Calculated properties

formula & system & functional & remark & ΔE$_{ads}$ relative to the clean surface (positive = weaker adsorption) [eV] \\
\hline
HCOO adsorbed on Ir(211) precovered with 1.6 acac per nm² & 1.82 nm² cell, acac: acetylacetonate & RPBE//rev-vdW-DF2 & the same calculation in rev-vdW-DF2 missed its lab check on clean surfaces; the layer rearranges into a lower form than its reference; the search may have missed a lower arrangement of the layer; the clean surface's cell may differ in width & 0.09 \\
SiHI2 adsorbed on Co/Si-terminated CoSi(100) precovered with 1.3 iPr-amd per nm² & 1.56 nm² cell, iPr-amd: N,N'-diisopropylacetamidinate & rev-vdW-DF2 & this method missed its lab check on clean surfaces; a bond is so stretched that an adsorbate may be little more than its pieces; the clean surface's cell may differ in width & 0.06 \\